Computed values

Formula & Space group & System & Theory & Remark & Substitution energy [eV] \\
\hline
triclinic RbKSe₃ & P1 & substitutional Sb on the Se site (Sb_Se) (site 2 of 4), substituted fraction x = 1/18 & DFT-LDA & doubtful: it includes the strain energy of another functional's geometry & 1.43 \\
tetragonal ZrCuSiAs & P4/nmm & substitutional P on the As site (P_As), substituted fraction x = 1/8 & r2SCAN meta-GGA & - & -0.37 \\
rhombohedral ordered GaP₀.₂₅As₀.₇₅ & R3m & substitutional Ge on the Ga site (Ge_Ga) (site 4 of 4), -0.5% biaxial strain in the (0001) plane (cubic {111}), 1 in 16 substituted & r2SCAN meta-GGA & doubtful: it includes the strain energy of another functional's geometry & 1.65 \\
orthorhombic Li₂CoCl₄ & Cmmm & substitutional Sb on the Co site (Sb_Co), substituted fraction x = 1/4 & MACE-MPA-0 (machine-learned potential) & - & -0.37 \\
monoclinic Zn₃Al₂SnO₈ & Cm & substitutional Ga on the Al site (Ga_Al) (site 2 of 2), substituted fraction x = 1/4 & r²SCAN+SOC & doubtful: it includes the strain energy of another functional's geometry & 2.94 \\
Ru3Ga4 & P-1 & Hg substituting for Ga (6-fold site), under -0.5% of biaxial strain in the (100) plane, 1 in 20 & r2SCAN meta-GGA & doubtful: it includes the strain energy of another functional's geometry & 1.11 \\
triclinic HfSiC₂ & P1 & substitutional N on the C site (N_C) (site 6 of 8), substituted fraction x = 1/16 & DFT-LDA & doubtful: it includes the strain energy of another functional's geometry & -3.16 \\
orthorhombic SbSBr & Pnma & substitutional Cl on the S site (Cl_S), substituted fraction x = 1/8 & PBE+D3 & doubtful: it includes the strain energy of another functional's geometry & 0.45 \\
Nb2AsP & P1 & Mo substituting for Nb (site 2 of 4), 1 in 12 & DFT-LDA & doubtful: it includes the strain energy of another functional's geometry & 0.88 \\
Re2MoO9 & Cmmm & P substituting for O (site 4 of 4), 1 in 18 & DFT (PBEsol) & - & 6.96 \\
tetragonal Li₃PSe₄ & I4̄2m & substitutional Zn on the Li site (Zn_Li) (site 2 of 2), substituted fraction x = 1/12 & DFT (PBE) & - & 1.66 \\
ZnGa₂S₄ & - & substitutional In on the Zn site (In_Zn) in a sheet, substituted fraction x = 1/4 & PBE+D3 & doubtful: it includes the strain energy of another functional's geometry & 0.68 \\
trigonal CdZn₂S₂Te & P3m1 & substitutional Cl on the S site (Cl_S) (site 1 of 4), substituted fraction x = 1/12 & MACE-MPA-0+D3(BJ) (machine-learned potential) & - & 0.25 \\
tetragonal Cu₂ZnSnSe₄ & I4̄2m & substitutional Bi on the Sn site (Bi_Sn), substituted fraction x = 1/4 & PET-OMat-S (machine-learned potential) & - & 0.80 \\
bct In & - & Cd on a lattice site (Cd_In), substituted fraction x = 1/27 & PET-OMat-S (machine-learned potential) & - & 0.03 \\
rhombohedral Ca₂Si₃C & R32 & substitutional Cl on the C site (Cl_C), substituted fraction x = 1/4 & PBEsol+D3(BJ) & doubtful: it includes the strain energy of another functional's geometry & -1.21 \\